According to the RPA on the bulk modulus (on r2SCAN's orbitals), intermetallic Hf3Zr2Ni2 (Cmmm, No. 65) has a bulk modulus K calculated within the RPA of 121 GPa.